- monoclinic Bi3 Ca1 O14 Ru4 (space group C2): r2SCAN plasma frequency 1.65 eV, rms Fermi velocity 2.46 ×10⁵ m/s, resistivity times mean free path 47.8 ×10⁻¹⁶ Ω m², lowest plasma frequency 1.22 eV, highest plasma frequency 2.11 eV, resistivity times mean free path along best axis 29.0 ×10⁻¹⁶ Ω m²
- rhombohedral Au2 Ga1 Sc4 Zn1 (space group R-3m): r2SCAN plasma frequency 4.31 eV, rms Fermi velocity 4.68 ×10⁵ m/s, resistivity times mean free path 13.2 ×10⁻¹⁶ Ω m², lowest plasma frequency 4.21 eV, highest plasma frequency 4.35 eV, resistivity times mean free path along best axis 13.0 ×10⁻¹⁶ Ω m²
- monoclinic Mo5 W1 (space group C2/m): r2SCAN plasma frequency 7.68 eV, rms Fermi velocity 8.25 ×10⁵ m/s, resistivity times mean free path 7.32 ×10⁻¹⁶ Ω m², lowest plasma frequency 7.45 eV, highest plasma frequency 7.92 eV, resistivity times mean free path along best axis 6.74 ×10⁻¹⁶ Ω m²
- tetragonal Ag1 Au3 Mg2 (space group P4/mmm): r2SCAN plasma frequency 7.87 eV, rms Fermi velocity 12.6 ×10⁵ m/s, resistivity times mean free path 10.3 ×10⁻¹⁶ Ω m², lowest plasma frequency 7.75 eV, highest plasma frequency 8.12 eV, resistivity times mean free path along best axis 10.3 ×10⁻¹⁶ Ω m²
- monoclinic Ag2 S6 Sb3 (space group C2/m): r2SCAN plasma frequency 2.75 eV, rms Fermi velocity 3.85 ×10⁵ m/s, resistivity times mean free path 26.4 ×10⁻¹⁶ Ω m², lowest plasma frequency 2.42 eV, highest plasma frequency 3.02 eV, resistivity times mean free path along best axis 21.5 ×10⁻¹⁶ Ω m²
- rhombohedral Al12 Hf1 Mg16 (space group R3m): r2SCAN plasma frequency 3.39 eV, rms Fermi velocity 4.86 ×10⁵ m/s, resistivity times mean free path 23.4 ×10⁻¹⁶ Ω m², lowest plasma frequency 3.32 eV, highest plasma frequency 3.43 eV, resistivity times mean free path along best axis 22.7 ×10⁻¹⁶ Ω m²
- monoclinic Al1 Mn1 Pt3 (space group C2/c): r2SCAN plasma frequency 3.92 eV, rms Fermi velocity 5.16 ×10⁵ m/s, resistivity times mean free path 17.3 ×10⁻¹⁶ Ω m², lowest plasma frequency 3.56 eV, highest plasma frequency 4.35 eV, resistivity times mean free path along best axis 14.1 ×10⁻¹⁶ Ω m²
- RbCoOsP2 (space group I-4m2): r2SCAN plasma frequency 2.61 eV, rms Fermi velocity 4.11 ×10⁵ m/s, resistivity times mean free path 31.1 ×10⁻¹⁶ Ω m², lowest plasma frequency 0.86 eV, highest plasma frequency 3.14 eV, resistivity times mean free path along best axis 21.8 ×10⁻¹⁶ Ω m²
- trigonal Cu2 Li1 P2 Yb1 (space group P-3m1): r2SCAN plasma frequency 2.74 eV, rms Fermi velocity 2.32 ×10⁵ m/s, resistivity times mean free path 19.7 ×10⁻¹⁶ Ω m², lowest plasma frequency 2.49 eV, highest plasma frequency 2.85 eV, resistivity times mean free path along best axis 19.6 ×10⁻¹⁶ Ω m²
- tetragonal Cu4 Pt1 Sc5 (space group P4/mmm): r2SCAN plasma frequency 4.99 eV, rms Fermi velocity 5.18 ×10⁵ m/s, resistivity times mean free path 10.6 ×10⁻¹⁶ Ω m², lowest plasma frequency 3.92 eV, highest plasma frequency 5.44 eV, resistivity times mean free path along best axis 9.10 ×10⁻¹⁶ Ω m²
- TiTa14W (space group Cmmm): r2SCAN plasma frequency 6.13 eV, rms Fermi velocity 4.63 ×10⁵ m/s, resistivity times mean free path 6.59 ×10⁻¹⁶ Ω m², lowest plasma frequency 5.52 eV, highest plasma frequency 7.18 eV, resistivity times mean free path along best axis 4.87 ×10⁻¹⁶ Ω m²
- monoclinic Cr1 Ge1 Te3 Tl1 (space group P2_1/m): r²SCAN+rVV10 plasma frequency 0.50 eV, rms Fermi velocity 2.37 ×10⁵ m/s, resistivity times mean free path 503 ×10⁻¹⁶ Ω m², lowest plasma frequency 0.41 eV, highest plasma frequency 0.59 eV, resistivity times mean free path along best axis 396 ×10⁻¹⁶ Ω m²
- tetragonal Ba1 Ga1 In3 (space group I4mm): r2SCAN plasma frequency 3.77 eV, rms Fermi velocity 8.63 ×10⁵ m/s, resistivity times mean free path 31.7 ×10⁻¹⁶ Ω m², lowest plasma frequency 2.67 eV, highest plasma frequency 4.21 eV, resistivity times mean free path along best axis 26.1 ×10⁻¹⁶ Ω m²
- tetragonal Ba5 In1 Mg4 (space group P4/mmm): r2SCAN plasma frequency 3.18 eV, rms Fermi velocity 4.57 ×10⁵ m/s, resistivity times mean free path 23.5 ×10⁻¹⁶ Ω m², lowest plasma frequency 2.55 eV, highest plasma frequency 3.45 eV, resistivity times mean free path along best axis 19.8 ×10⁻¹⁶ Ω m²
- Y2IrPdAl4 (space group Amm2): r2SCAN plasma frequency 3.80 eV, rms Fermi velocity 4.19 ×10⁵ m/s, resistivity times mean free path 15.8 ×10⁻¹⁶ Ω m², lowest plasma frequency 3.02 eV, highest plasma frequency 4.64 eV, resistivity times mean free path along best axis 11.4 ×10⁻¹⁶ Ω m²
- Sc2ZrRh (space group Imm2): r2SCAN plasma frequency 3.98 eV, rms Fermi velocity 3.90 ×10⁵ m/s, resistivity times mean free path 13.3 ×10⁻¹⁶ Ω m², lowest plasma frequency 3.14 eV, highest plasma frequency 5.04 eV, resistivity times mean free path along best axis 9.30 ×10⁻¹⁶ Ω m²